DFT results

Compound, Symmetry, Case, Method, Remark, Sole stable charge state [e]
MgZn7Se8, F-43m, "cobalt incorporated on the magnesium sublattice, ordered alloy", DD-RSH-CAM, this method missed its lab check, 0.00
rhombohedral MoS2, -, interstitial argon atom, HSE, a lower state may be missing; this method missed its lab check, 0.00
InAl3P4, P-43m, "yttrium incorporated on the indium sublattice, ordered alloy", DD-RSH-CAM, -, 0.00
BiSbTe3, P2/m, "molybdenum incorporated on the antimony sublattice, ordered alloy", HSE, this method missed its lab check, 0.00